- wurtzite AlN, Ca_Al-O_N, lowest formation energy configuration for each q: r2SCAN meta-GGA (remark: not checked against measurements) relaxation volume ΔV_rel of the +1 charge state, Fermi energy at the valence band edge 10.5 Å3, charge-state +1 relaxation volume, Fermi level pinned to the conduction band edge 17.2 Å3, sensitivity of the defect formation energy to biaxial tensile strain in the (001) plane, charge state +1, electron chemical potential at the VBM -154 meV/%, dE_f/dε for uniaxial stress ∥ [100] (ε > 0 in tension, q = +1, EF = E_VBM, min. over orientations) -66 meV/%, max ∂E_form/∂ε for [100] uniaxial stress, tension positive, maximum taken over orientations, charge state q = +1, εF = VBM -35 meV/%
- monoclinic HfO2 (P21/c), In on Hf's site next to Ta on Hf's site, in its lowest form at each charge: HSEsol (remark: not checked against measurements) V_rel (q = 0) -1.0 Å3, biaxial strain coefficient of the formation energy, (001) plane, tensile strain positive, charge state q = 0 35 meV/%, dE_f/dε (uniaxial stress ∥ [100], tensile ε > 0, q = 0) 8 meV/%
- β-Si3N4, B_Si-Ge_Si, lowest formation energy configuration for each q: r2SCAN meta-GGA (remark: not checked against measurements) relaxation volume ΔV_rel of the -1 charge state, Fermi energy at the valence band edge -2.9 Å3, charge-state -1 relaxation volume, Fermi level pinned to the conduction band edge -5.2 Å3, sensitivity of the defect formation energy to biaxial tensile strain in the (001) plane, charge state -1, electron chemical potential at the VBM 77 meV/%, dE_f/dε for uniaxial stress ∥ [100] (ε > 0 in tension, q = -1, EF = E_VBM, min. over orientations) 17 meV/%, max ∂E_form/∂ε for [100] uniaxial stress, tension positive, maximum taken over orientations, charge state q = -1, εF = VBM 30 meV/%
- C-type Sc2O3, Zr_Sc-Zr_Sc, lowest formation energy configuration for each q: r2SCAN meta-GGA (remark: the pair may not be bound; not checked against measurements) relaxation volume ΔV_rel of the +2 charge state, Fermi energy at the valence band edge 4.7 Å3, charge-state +2 relaxation volume, Fermi level pinned to the conduction band edge 7.4 Å3, min. slope of formation energy vs. (001) biaxial tensile strain across orientational variants of the defect, q = +2, EF = VBM -62 meV/%, biaxial strain coefficient of the defect formation energy ((001) plane, tensile positive), highest value over all orientations, charge state +2, Fermi energy at the valence-band edge -56 meV/%, dE_f/dε for uniaxial stress ∥ [110] (ε > 0 in tension, q = +2, EF = E_VBM, min. over orientations) -25 meV/%, max ∂E_form/∂ε for [110] uniaxial stress, tension positive, maximum taken over orientations, charge state q = +2, εF = VBM -20 meV/%
- Nb (Im-3m), Rh on Nb's site: RPBE (remark: the same calculation in PBEsol missed its lab check) relaxation volume -5.4 Å3, slope of the defect formation energy versus biaxial strain in the (110) plane (tensile positive) 29 meV/%, strain coefficient of the formation energy for uniaxial stress along [100], tension positive 16 meV/%
- C (Fd-3m, No. 227), Be_C-S_C, lowest formation energy configuration for each q: r2SCAN meta-GGA V_rel (q = 0) 10.4 Å3, biaxial strain coefficient of the formation energy, (001) plane, tensile strain positive, charge state q = 0 -522 meV/%, dE_f/dε for uniaxial stress ∥ [110] (ε > 0 in tension, q = 0, min. over orientations) -287 meV/%, rate of change of the formation energy with uniaxial-stress tensile strain along [110], q = 0, highest value over orientations -228 meV/%
- ZB GaAs, Si_As-v_Ga, lowest formation energy configuration for each q: HSE06 hybrid DFT (remark: the pair may not be bound) relaxation volume ΔV_rel of the -3 charge state, Fermi energy at the valence band edge -13.0 Å3, charge-state -3 relaxation volume, Fermi level pinned to the conduction band edge -69.3 Å3, sensitivity of the defect formation energy to biaxial tensile strain in the (001) plane, charge state -3, electron chemical potential at the VBM 67 meV/%, dE_f/dε for uniaxial stress ∥ [110] (ε > 0 in tension, q = -3, EF = E_VBM, min. over orientations) 13 meV/%, max ∂E_form/∂ε for [110] uniaxial stress, tension positive, maximum taken over orientations, charge state q = -3, εF = VBM 53 meV/%
- m-ZrO2, N_O-Nb_Zr, lowest formation energy configuration for each q: HSE06 hybrid DFT (remark: not checked against measurements) relaxation volume ΔV_rel of the -1 charge state, Fermi energy at the valence band edge -0.2 Å3, charge-state -1 relaxation volume, Fermi level pinned to the conduction band edge 0.4 Å3
- diamond cubic Si, Pt_Si-Se_Si, lowest formation energy configuration for each q: HSE06 hybrid DFT relaxation volume ΔV_rel of the +1 charge state, Fermi energy at the valence band edge 2.4 Å3, charge-state +1 relaxation volume, Fermi level pinned to the conduction band edge -0.5 Å3, min. slope of formation energy vs. (001) biaxial tensile strain across orientational variants of the defect, q = +1, EF = VBM -68 meV/%, biaxial strain coefficient of the defect formation energy ((001) plane, tensile positive), highest value over all orientations, charge state +1, Fermi energy at the valence-band edge 6 meV/%, dE_f/dε for uniaxial stress ∥ [110] (ε > 0 in tension, q = +1, EF = E_VBM, min. over orientations) -57 meV/%, max ∂E_form/∂ε for [110] uniaxial stress, tension positive, maximum taken over orientations, charge state q = +1, εF = VBM 63 meV/%
- wurtzite GaN, Be_Ga-Mn_Ga, lowest formation energy configuration for each q: r2SCAN meta-GGA (remark: not checked against measurements) V_rel (q = 0) -7.6 Å3, biaxial strain coefficient of the formation energy, (001) plane, tensile strain positive, charge state q = 0 127 meV/%, dE_f/dε for uniaxial stress ∥ [100] (ε > 0 in tension, q = 0, min. over orientations) 0 meV/%, rate of change of the formation energy with uniaxial-stress tensile strain along [100], q = 0, highest value over orientations 64 meV/%
- HfZrO4 (Pc), Ta on Hf's site next to interstitial H, an ordered alloy, in its lowest form at each charge: HSE06 hybrid DFT (remark: not checked against measurements) V_rel (q = 0) -1.4 Å3, biaxial strain coefficient of the formation energy, (001) plane, tensile strain positive, charge state q = 0 25 meV/%, dE_f/dε (uniaxial stress ∥ [100], tensile ε > 0, q = 0) 26 meV/%
- cubic BAs, Be_B-C_As, lowest formation energy configuration for each q: HSE06 hybrid DFT (remark: not checked against measurements) V_rel (q = 0) -9.7 Å3, biaxial strain coefficient of the formation energy, (001) plane, tensile strain positive, charge state q = 0 134 meV/%, dE_f/dε for uniaxial stress ∥ [110] (ε > 0 in tension, q = 0, min. over orientations) 47 meV/%, rate of change of the formation energy with uniaxial-stress tensile strain along [110], q = 0, highest value over orientations 84 meV/%
- 4H-SiC, v_Si-H_i, lowest formation energy configuration for each q: DD-r2SCAN (remark: the spin is unsure; not checked against measurements) relaxation volume ΔV_rel of the -1 charge state, Fermi energy at the valence band edge 3.0 Å3, charge-state -1 relaxation volume, Fermi level pinned to the conduction band edge 2.6 Å3, sensitivity of the defect formation energy to biaxial tensile strain in the (001) plane, charge state -1, electron chemical potential at the VBM -16 meV/%, dE_f/dε (uniaxial stress ∥ [100], tensile ε > 0, q = -1, EF = E_VBM) -6 meV/%
- MoP (P-6m2, No. 187), F_i migration, at the highest-energy saddle point for 3D diffusion, F coordinated by 1 P and 1 Mo: r2SCAN meta-GGA (remark: rough, from a coarse k-mesh) relaxation volume 12.5 Å3
- Si2N2O (Cmc21, No. 36), Pd_i center, lowest-energy state along the hop path: r2SCAN meta-GGA (remark: not checked against measurements) V_rel (q = 0) 3.6 Å3
- cubic AlAs, Cr_Al center, lowest formation energy configuration for each q: HSE06 hybrid DFT (remark: not checked against measurements) V_rel (q = 0) 1.4 Å3, lower bound over defect orientations of the formation energy change per unit tensile biaxial strain in the (001) plane, defect charge 0 -42 meV/%, maximum dE_f/dε over defect orientations for biaxial tensile strain in the (001) plane, charge state 0 11 meV/%, dE_f/dε for uniaxial stress ∥ [110] (ε > 0 in tension, q = 0, min. over orientations) -53 meV/%, rate of change of the formation energy with uniaxial-stress tensile strain along [110], q = 0, highest value over orientations 12 meV/%
- zinc-blende GaP (F-43m, No. 216), Hg_Ga center, lowest formation energy configuration for each q: HSE06 hybrid DFT (remark: not checked against measurements) V_rel (q = 0) 8.5 Å3, biaxial strain coefficient of the formation energy, (001) plane, tensile strain positive, charge state q = 0 -53 meV/%, dE_f/dε for uniaxial stress ∥ [110] (ε > 0 in tension, q = 0, min. over orientations) -48 meV/%, rate of change of the formation energy with uniaxial-stress tensile strain along [110], q = 0, highest value over orientations -4 meV/%
- α-Al2O3, Ge_Al-Ge_Al, lowest formation energy configuration for each q: HSE06 hybrid DFT (remark: the pair may not be bound; not checked against measurements) relaxation volume ΔV_rel of the -2 charge state, Fermi energy at the valence band edge 24.9 Å3, charge-state -2 relaxation volume, Fermi level pinned to the conduction band edge 8.5 Å3, sensitivity of the defect formation energy to biaxial tensile strain in the (001) plane, charge state -2, electron chemical potential at the VBM -979 meV/%, dE_f/dε for uniaxial stress ∥ [100] (ε > 0 in tension, q = -2, EF = E_VBM, min. over orientations) -371 meV/%, max ∂E_form/∂ε for [100] uniaxial stress, tension positive, maximum taken over orientations, charge state q = -2, εF = VBM -328 meV/%
- CaF2 (Fm-3m), interstitial Co, in the lowest form on its migration path: DFT (PBEsol) (remark: not checked against measurements) relaxation volume ΔV_rel of the +1 charge state, Fermi energy at the valence band edge 9.9 Å3, charge-state +1 relaxation volume, Fermi level pinned to the conduction band edge 20.7 Å3
- cubic BN, Mg_B-v_N, lowest formation energy configuration for each q: DD-r2SCAN (remark: not checked against measurements) relaxation volume ΔV_rel of the -1 charge state, Fermi energy at the valence band edge 6.1 Å3, charge-state -1 relaxation volume, Fermi level pinned to the conduction band edge 5.5 Å3, min. slope of formation energy vs. (001) biaxial tensile strain across orientational variants of the defect, q = -1, EF = VBM -308 meV/%, biaxial strain coefficient of the defect formation energy ((001) plane, tensile positive), highest value over all orientations, charge state -1, Fermi energy at the valence-band edge -121 meV/%, dE_f/dε for uniaxial stress ∥ [110] (ε > 0 in tension, q = -1, EF = E_VBM, min. over orientations) -214 meV/%, max ∂E_form/∂ε for [110] uniaxial stress, tension positive, maximum taken over orientations, charge state q = -1, εF = VBM -36 meV/%
- zinc-blende ZnS (F-43m, No. 216), Cl_i center, lowest-energy state along the hop path: r2SCAN meta-GGA (remark: not checked against measurements) relaxation volume ΔV_rel of the -1 charge state, Fermi energy at the valence band edge 27.3 Å3, charge-state -1 relaxation volume, Fermi level pinned to the conduction band edge 18.0 Å3
- wurtzite BeO (P63mc, No. 186), Ga_i center, lowest-energy state along the hop path: DFT (PBEsol) (remark: a rival form or path lies close; not checked against measurements) relaxation volume ΔV_rel of the +1 charge state, Fermi energy at the valence band edge 20.4 Å3, charge-state +1 relaxation volume, Fermi level pinned to the conduction band edge 28.1 Å3
- rutile SnO2 (P42/mnm), interstitial Ca, in the lowest form on its migration path: DFT (PBEsol) (remark: not checked against measurements) relaxation volume ΔV_rel of the +2 charge state, Fermi energy at the valence band edge 16.1 Å3, charge-state +2 relaxation volume, Fermi level pinned to the conduction band edge 33.2 Å3
- Ag (Fm-3m, No. 225), Cr_Ag-v_Ag, lowest-energy state along the hop path: RPBE (remark: a rival form or path lies close; the same calculation in PBEsol missed its lab check) relaxation volume -6.2 Å3